Within DFT (r2SCAN), monoclinic BaSrHfS4 [No. 11] is found to have a harmonic mean of the directional hole effective masses of 1.462 m_0.
Within SOGGA, tetragonal V5Mn4Cu [No. 123] is found to have a calculated energy gap of 0.00 eV.
Within DFT (LDA), RuB [P-6m2] is found to have an average volume per atom of 9.7 A^3/atom.
Cu2Pb2PBi3 [C2] was studied in DFT (r2SCAN), where its mass density equals 8.292 g/cm3, its average nearest-neighbor distance ⟨d_NN⟩ equals 2.493 angstrom, its lattice constant a equals 12.99 angstrom, its lattice parameter b equals 6.582 angstrom, its lattice parameter c equals 5.921 angstrom and its β angle of the conventional unit cell equals 108.4 degrees.